Simulation summary

We ran r2SCAN meta-GGA on Ir₆Bi₅S₂ (R3̄m, no. 166) and found that its bulk modulus K is 87 GPa. When Cs₂PdP₂ (Cmcm, no. 63) is calculated with r2SCAN+rVV10, the bulk modulus K is 25 GPa. When Ni₆Pd (R3̄, no. 148) is calculated with r2SCAN meta-GGA, the bulk modulus K is 210 GPa. We ran r2SCAN+rVV10 on KBaBi (P63/mmc) and found that its bulk modulus K is 23 GPa. When Tl₂SnSb₃O₁₂ (P312, no. 149) is calculated with r2SCAN+rVV10, the bulk modulus K is 128 GPa. We ran r2SCAN meta-GGA on Ni₃PdAs₄ (P3̄m1, no. 164) and found that its bulk modulus K is 145 GPa. We ran r2SCAN+rVV10 on Sc₃Sb₂Te (Immm, no. 71) and found that its bulk modulus K is 71 GPa. We ran r2SCAN meta-GGA on Fe₂Pt₃Sn (Cmmm, no. 65) and found that its bulk modulus K is 195 GPa. We ran r2SCAN meta-GGA on BaMgPt₂O₆ (Cmcm, no. 63) and found that its bulk modulus K is 94 GPa. We ran r2SCAN+rVV10 on GaAl3Sb4 (P-43m) and found that its bulk modulus K is 57 GPa. When LiSc2O3 (P63/mmc) is calculated with r2SCAN meta-GGA, the bulk modulus K is 115 GPa. When hexagonal perovskite barium nickel trioxide is calculated with r2SCAN+U+rVV10, the bulk modulus K is 104 GPa. We ran GGA-PBEsol on Sc₂₀Zr₇N₂₆ (R3m, no. 160) and found that its bulk modulus K is 221 GPa. We ran GGA-PBEsol on Zn₃BeB₆O₁₃ (R3m, no. 160) and found that its bulk modulus K is 177 GPa. We ran r2SCAN meta-GGA on VMnCo₄Ge₂ (P4/mmm, no. 123) and found that its bulk modulus K is 207 GPa. We ran r2SCAN meta-GGA on Ti₃MnCo₄Sn₃Sb (P4̄3m, no. 215) and found that its bulk modulus K is 127 GPa.